DFT results

Calculations on phosphorus on the germanium site (next to 4 Si) in SnSiGe2 (space group P-4m2) (1 out of 16) with DFT-HSE06 (remark: doubtful) yield a substitutional energy of 0.51 eV.

Calculations on indium on the aluminum site in AlGa5Sb6 (space group Pmm2) (1 out of 4) with DFT (LDA) (remark: doubtful: it includes the strain energy of another functional's geometry) yield a substitutional energy of 0.26 eV.

With MACE-MPA-0 (machine-learned potential), we obtain for cadmium on the bismuth site in Bi2Pd4Ba (space group P4_2/mnm) (1 out of 8) a substitutional energy of 0.18 eV.

With DFT-HSE06, we obtain for chromium on the molybdenum site (site 1 of 3) in Mo3Ta2C2N3 (space group P3m1) (1 out of 12) a substitutional energy of 1.67 eV.

With DFT-PBEsol, we obtain for cadmium on the titanium site in Pd3Ti2 (space group C2/m) (1 out of 12) a substitutional energy of 0.56 eV.

Calculations on phosphorus on the nitrogen site (site 2 of 2) in Nb8CN3 (space group P-3m1) (1 out of 12) with DFT-HSE06 yield a substitutional energy of 2.49 eV.

With DFT-r2SCAN, we obtain for magnesium on the indium site (site 1 of 4) in In9Y2Ca (space group P4/mmm) (1 out of 18) a substitutional energy of 0.05 eV.

With PET-OMat-S+D3(BJ) (machine-learned potential), we obtain for Re substituting for Sn in SnS2 (space group I41/amd) (1 in 8) a substitutional energy of 1.00 eV.

With DFT-PBEsol, we obtain for tin on the aluminum site (5-fold site) in Al3ZnBa (space group I4mm) (1 out of 15) a substitutional energy of -0.50 eV.

Calculations on chlorine on the fluorine site in K3SeO4F (space group I4/mcm) (1 out of 4) with r2SCAN+D3(BJ) (remark: doubtful: the cell isn't fully relaxed) yield a substitutional energy of 1.73 eV.

With DFT-PBEsol, we obtain for antimony on the germanium site (next to 2 Ge and 2 Sn) in Sn5Ge5Si2 (space group Pm) (1 out of 10) (remark: doubtful) a substitutional energy of 0.37 eV.

With DFT-PBEsol, we obtain for tellurium on the phosphorus site (8-fold site) in HgSr2P2 (space group Cmc2_1) (1 out of 12) (remark: doubtful) a substitutional energy of -0.13 eV.

With DFT (LDA), we obtain for cadmium on the indium site in BiInTe2 (space group R3m) (1 out of 7) a substitutional energy of 0.41 eV.

Calculations on zirconium on the gallium site in wolframite-type gallium tantalate (1 out of 4) with DFT-PBEsol yield a substitutional energy of -2.86 eV.

With DFT-PBEsol, we obtain for niobium on the zirconium site in Rh2ZrHf3 (space group P4mm) (1 out of 4) a substitutional energy of 0.40 eV.

Calculations on Zn substituting for Mn (site 2 of 2) in CrMn3S6 (space group R-3) (1 in 9) with PET-OMat-S (machine-learned potential) yield a substitutional energy of 0.70 eV.

Calculations on iron on the silicon site in Ir2Si (space group Pnma) (1 out of 8) with DFT-HSE06 yield a substitutional energy of 1.44 eV.

With DFT-HSE06, we obtain for Mg substituting for Zn in chalcopyrite ZnSnP2 (space group I-42d) (1 in 8) (remark: doubtful: it includes the strain energy of another functional's geometry) a substitutional energy of -0.42 eV.

Calculations on lanthanum on the niobium site in cubic perovskite NbBaO3 (1 out of 7) with PET-OMat-S (machine-learned potential) yield a substitutional energy of -1.15 eV.

With mBEEF, we obtain for niobium on the tantalum site in tantalum tetrachloride (space group C2/m) (1 out of 12) (remark: doubtful: it includes the strain energy of another functional's geometry) a substitutional energy of -0.18 eV.

Calculations on sodium on the silicon site in Nb3Si2 (space group P4/mbm) (1 out of 12) with r2SCAN+SOC yield a substitutional energy of 4.49 eV.

With DFT-PBEsol, we obtain for oxygen on the nitrogen site (site 2 of 4) in Mo3WTa2N4 (space group P4mm) (1 out of 16) a substitutional energy of -0.56 eV.

With r2SCAN+D3(BJ)-ATM, we obtain for arsenic on the selenium site (site 1 of 2) in Ga2SeS (space group Pmn2_1) (1 out of 8) (remark: doubtful: it includes the strain energy of another functional's geometry) a substitutional energy of 1.74 eV.

With optB88-vdW, we obtain for gold on the rhodium site (site 2 of 3) in InRh4Sr2As3 (space group C222) (1 out of 12) (remark: doubtful: it includes the strain energy of another functional's geometry) a substitutional energy of 0.80 eV.

With DFT-HSE06, we obtain for calcium on the gallium site in NaCl-type gallium nitride (1 out of 16) (remark: doubtful: it includes the strain energy of another functional's geometry) a substitutional energy of 0.47 eV.

Calculations on platinum on the rhodium site in RhBO3 (space group R-3c) (1 out of 8) with PET-OMat-S (machine-learned potential) yield a substitutional energy of 1.58 eV.

With DFT-HSE06, we obtain for K substituting for Bi (site 2 of 2) in BiTaO4 (space group P-1) (1 in 4) a substitutional energy of 1.92 eV.

With DFT-PBEsol, we obtain for silver on the zinc site in Zn2Cu2Ca (space group I4/mmm) (1 out of 10) a substitutional energy of 0.26 eV.

With BEEF-vdW, we obtain for Cd substituting for Zn in CaZn2GaAl (space group I-4m2) (1 in 10) (remark: doubtful: it includes the strain energy of another functional's geometry) a substitutional energy of 0.47 eV.

With N12, we obtain for mercury on the indium site in InV4C2Sb (space group P-6m2) (1 out of 4) (remark: doubtful: it includes the strain energy of another functional's geometry) a substitutional energy of 0.29 eV.

Calculations on arsenic on the tin site in chalcopyrite cadmium tin phosphide (space group I-42d) (1 out of 8) with DFT-PBEsol yield a substitutional energy of 1.27 eV.

Calculations on arsenic on the sulfur site in Cr2Ba3S6 (space group R-3c) (1 out of 24) with DFT-r2SCAN (remark: not the ground state) yield a substitutional energy of 2.36 eV.